NpCoC2 [P4/nmm] | r2SCAN | largest local moment 2.80 μ_B | μ_0M_s 0.00 T | absolute DOS spin polarization at E_F 0.00 % | energy of the lowest non-ferromagnetic order relative to the ferromagnetic state -30 meV per magnetic atom
MgFeGe [P4/nmm, No. 129] | r2SCAN | largest local moment 2.69 μ_B | μ_0M_s 0.61 T | absolute DOS spin polarization at E_F 9 % | energy of the lowest non-ferromagnetic order relative to the ferromagnetic state 6 meV per magnetic atom
La₇Mo₇O₃₀ [P1̄, No. 2] | r²SCAN+U (remark: the magnetic order is undecided) | largest local moment 0.54 μ_B | μ_0M_s 0.06 T | energy of the lowest non-ferromagnetic order relative to the ferromagnetic state 0.0 meV per magnetic atom
TiNb₅InSb [Pmm2, No. 25] | r2SCAN (remark: the magnetic order is undecided) | largest local moment 0.34 μ_B | μ_0M_s 0.00 T | absolute DOS spin polarization at E_F 0.00 % | energy of the lowest non-ferromagnetic order relative to the ferromagnetic state -3.9 meV per magnetic atom